First-principles data

Compound, Space group, Functional, Remark, "E_mix (ref. Li2Ba2ZrS5 and Li2Ba2ZrSe5, both C2/m) [meV per atom]"
Li2Ba2ZrSe4S, #8, DFT-HSE06, doubtful: it includes the strain energy of another functional's geometry, 8.207
Li2Ba2ZrSeS4, #12, DFT (LDA), doubtful: it includes the strain energy of another functional's geometry, 6.225
Li2Ba2ZrSe3S2, C2/m, PET-OMat-S (machine-learned potential), doubtful: the cell and its end members may not have kept one structure, 14.73